Simulation summary

crystal  symmetry  system  method  remark  result
CsGaSbH  P3m1  -  DFT (LDA)  -  E$_{form}$ -0.40 eV atom⁻¹
WSi (tungsten silicide)  P4/nmm  +1% axial strain in the [100] direction  DFT (LDA)  -  average DOS within approximately ±0.2 eV of the Fermi level 0.251 states/eV per atom; ⟨v$_{F}$⟩ 4.697 10⁵ m/s; strain energy E$_{s}$ 1.262 meV/atom; σ$_{uniaxial}$ (tensile > 0) 2.912 GPa
Au-Ag compound Au$_{3}$Ag  I4/mmm  -  HISS  -  V/N 17.5 A^3/atom
Rb$_{2}$ZnCl$_{4}$ (rubidium tetrachlorozincate)  I4/mmm  -  rSCAN  doubtful: it includes the strain energy of another functional's geometry  E$_{form}$ -1.86 eV atom⁻¹
AcSCl  F$\bar{4}$3m  +0.5% isotropic strain within the (111) plane  DFT (r2SCAN)  -  lattice parameter a 7.069 Å; density ρ 5.538 g cm⁻³; average nearest-neighbor distance 3.048 Å; minimum distance from Cl to its nearest neighbors 3.052 Å; largest Cl–ligand distance in the first coordination shell 3.064 Å; strain along the (111) plane normal -0.576 %
SrAl$_{2}$Se$_{4}$ (strontium aluminum selenide)  P4/nbm  -  DFT (r2SCAN)  -  static dielectric constant ε$_{0}$ 8.8
TiNbWAl  P4mm  at 5 GPa  revTPSS  -  average DOS within approximately ±0.2 eV of the Fermi level 0.551 states/eV per atom; ⟨v$_{F}$⟩ 2.889 10⁵ m/s
InGa$_{6}$As$_{5}$Sb$_{2}$  Imm2  under 4.5 GPa  HSEsol  -  calculated E$_{g}$ (direct) 0.838 eV